First-principles data

r2SCAN+rVV10 run on trigonal Sc2CH2 [No. 164], +0.5% biaxial strain in the (0001) plane finished: average volume per atom = 10.8 Å³ per atom